Calculated properties

amorphous Sb15S85 was studied in r2SCAN, where its static relative permittivity ε_r equals 7.296.